Computed values

- tetragonal KBrF<sub>4</sub> (I4/mcm), substitutional Ba on the K site, 1 in 4: r2SCAN meta-GGA substitution energy -2.7 eV
- trigonal ordered PtS<sub>0.6</sub>SeTe<sub>0.4</sub> (P3m1): r2SCAN+D3(BJ) formation energy -0.4 eV per atom
- ZrS2 (R-3m), sheet, 3 layers: rVV10 electron affinity 5.6 eV
- tetragonal ordered Mg<sub>0.25</sub>Cd<sub>0.25</sub>Zn<sub>0.5</sub>O (I-42m), neutral vacant Cd site, 32-atom cell: M08-SO (remark: doubtful: the cell, or its vacuum, may be too small for this result) calculated widest gap near the Fermi level 4.520 eV, calculated gap between filled and empty levels 4.520 eV